We ran DFT (r2SCAN) on tetragonal HfNbSi in P4/nmm and found that its worst-axis resistivity scaling figure of merit ρ0 × λ is 23.6 ×10⁻¹⁶ Ω m².
We ran r2SCAN+U on cubic Ba4MnSn3O12 in Im-3m and found that its C11 is 294 GPa, its C12 is 92.9 GPa and its C44 is 111 GPa.
When orthorhombic IrPdSn2 in Pmc21 is calculated with DFT (r2SCAN), the worst-axis resistivity scaling figure of merit ρ0 × λ is 33.2 ×10⁻¹⁶ Ω m².
We ran DFT (r2SCAN) on triclinic La2Sn3 in P-1 and found that its plasma frequency is 2.00 eV, its rms Fermi velocity ⟨v_F²⟩^(1/2) is 3.34 ×10⁵ m/s, its electrical resistivity times electron MFP is 44.0 ×10⁻¹⁶ Ω m², its smallest principal plasma frequency is 1.64 eV, its max. plasma freq. is 2.27 eV and its ρ × λ (best axis) is 35.5 ×10⁻¹⁶ Ω m².
We ran DFT (r2SCAN) on hexagonal SrAg3Cd2 in P6/mmm and found that its g(EF) is 0.33 per eV per atom.
When tetragonal LaPtGe3 in I4mm is calculated with DFT (r2SCAN), the number of 4s electrons per germanium atom in filled states is 1.4, the occupied Ge 4s band centre relative to EF is -8.80 eV, the number of 4p electrons per germanium atom in filled states is 2.7 and the occupied Ge 4p band centre relative to EF is -3.81 eV.
When Rb3CuS2 in R-3c is calculated with r2SCAN+SOC, the spin-orbit-induced spin splitting in the valence band is 0.00 meV, the valence-band spin-splitting strength αv is 0.00 eV Å, the CB spin splitting is 0.00 meV and the conduction band spin splitting parameter αc is 0.00 eV Å.
When monoclinic C8H10N2 in P21/c is calculated with r2SCAN+rVV10, the number of 2p electrons per carbon atom in filled states is 2.9, the mean energy of the filled carbon 2p states measured from the valence band edge is -3.35 eV, the number of 1s electrons per hydrogen atom in filled states is 0.7, the mean energy of the filled hydrogen 1s states measured from the valence band edge is -3.58 eV, the number of 2p electrons per nitrogen atom in filled states is 3.5 and the mean energy of the filled nitrogen 2p states measured from the valence band edge is -1.66 eV.
When orthorhombic MgNiCl4 in Imma is calculated with hybrid DFT (HSE06), the theoretical min. direct gap is 4.52 eV.
When monoclinic MgAg8Ga2 in C2/m is calculated with DFT (r2SCAN), the hyperbolic bandwidth is 0.00 eV and the mean imaginary part of the interband dielectric function from 800 to 2500 nm is 37.
When hexagonal CuAgZn6 in P-6m2 is calculated with DFT (r2SCAN), the Re εr at 633 nm wavelength is 4.6 and the absorptive part ε2 of the complex permittivity for 633 nm light is 22.
When MnFe3Cr2(PO4)6 in P1 is calculated with r2SCAN+U, the theoretical energy band gap is 1.35 eV.